Calculated properties

compound  symmetry  theory  average Hf-site bond length (10 nearest neighbors) [Å]
HfTiWSi₆  P2  r2SCAN  2.709